Calculated properties

SnIn$_{3}$Pd$_{12}$ (P4/mmm, #123), neutral indium vacancy (VIn) (site 1 of 2), 32-atom cell, from the pure elements by GAM (remark: doubtful: it includes the strain energy of another functional's geometry) -> formation energy 3.20 eV
PtCoSr$_{2}$O$_{6}$, (100)-oriented film, about 8 Å thick, with Se for the outermost O by HSE06 -> calculated band gap 0.00 eV
CuLaS$_{2}$ (P3m1, #156), (11$\bar{2}$0) facet, 8.1 Å film by r2SCAN -> calculated E$_{g}$ (direct) 2.018 eV
Nb5WC3 (P3m1), Cr substituting for W, 1 in 4 by PBEsol -> substitution energy 0.44 eV